DFT results

Crystal	Space group	Case	Method	Result
CoNiCu3	#160	(11-20) facet, 6.2 Å thick film	SOGGA	D(E) averaged from about 0.2 eV below to about 0.2 eV above EF 0.927 states/eV per atom; spin polarization near the Fermi level -53.46 %; largest local spin magnetic moment μ_spin 1.838 Bohr magnetons
Ag2CuSnTe4	I-42m	(100) surface, 12.2 Å film	GGA-PBEsol	D(E) averaged from about 0.2 eV below to about 0.2 eV above EF 0.427 states/eV per atom
AuAgIn4	P4/mmm	(101) surface, 3.8 Å film	HSE	D(E) averaged from about 0.2 eV below to about 0.2 eV above EF 0.343 states/eV per atom
LaCo2Ga5	#71	-	HSE03	D(E) averaged from about 0.2 eV below to about 0.2 eV above EF 0.419 states/eV per atom
PdNi5	#187	(11-20) facet, 6.3 Å thick film	vdW-DF-C09	D(E) averaged from about 0.2 eV below to about 0.2 eV above EF 1.819 states/eV per atom; spin polarization near the Fermi level -76.80 %; largest local spin magnetic moment μ_spin 0.796 Bohr magnetons
Ag2Te2Se	#12	-	LDA	D(E) averaged from about 0.2 eV below to about 0.2 eV above EF 0.538 states/eV per atom
V5Se2S2	#12	(001) facet, 12.9 Å thick film	r²SCAN	D(E) averaged from about 0.2 eV below to about 0.2 eV above EF 0.809 states/eV per atom
Ca3Y	#129	(110) facet, 8.0 Å thick film	r²SCAN	D(E) averaged from about 0.2 eV below to about 0.2 eV above EF 1.228 states/eV per atom
Y2GeAs	-	(010) thin film, thickness: approx. 11 Å, indexing: ordered cell, substitution: Sc for outermost Y	GGA-PBEsol	D(E) averaged from about 0.2 eV below to about 0.2 eV above EF 0.531 states/eV per atom
Mg4PtPdGe2	#187	-	MS-B86bl	D(E) averaged from about 0.2 eV below to about 0.2 eV above EF 0.239 states/eV per atom
TiMoSn	#139	(110) facet, 4.4 Å thick film	r2SCAN+D3(BJ)	D(E) averaged from about 0.2 eV below to about 0.2 eV above EF 0.998 states/eV per atom
Ni3Cu2Ga	#164	(11-20) facet, 7.9 Å thick film	v2-sregTM	D(E) averaged from about 0.2 eV below to about 0.2 eV above EF 0.509 states/eV per atom